## BaSnS3 [Pnma, #62]
r2SCAN results
ion-clamped dielectric constant (r²SCAN): 6.82

## tetragonal zircon bismuth vanadate
r2SCAN results
ion-clamped dielectric constant (r²SCAN): 5.37